First-principles data

monoclinic Bi4SSe5 (C2/m, no. 12); vdW-DF (remark: doubtful: the gap is so narrow that the bands may be inverted); mh* (harmonic average over directions): 0.657 m_e
tetragonal AgKPo (P4/nmm, no. 129); rSCAN; mh* (harmonic average over directions): 0.201 m_e
trigonal Ba3OS2 (P-3m1, no. 164); DFT-r2SCAN; mh* (harmonic average over directions): 0.705 m_e
rhombohedral RbIF6 (R-3, no. 148); DFT-PBEsol (remark: doubtful); mh* (harmonic average over directions): 5.601 m_e
monoclinic AlIn2ScN4 (C2/m, no. 12); MS0; mh* (harmonic average over directions): 0.489 m_e
orthorhombic AgIn3La2S8 (Imm2, no. 44); HISS; mh* (harmonic average over directions): 1.207 m_e; alloy formation enthalpy from the F-43m parent compounds La5AgS8 and In5AgS8: 70.39 meV per atom
cubic TaTl3Te4 (I-43m, no. 217); DFT (LDA) (remark: doubtful); mh* (harmonic average over directions): 0.473 m_e
LuAlTa2O8 (Cmmm); DFT-r2SCAN; mh* (harmonic average over directions): 2.782 m_e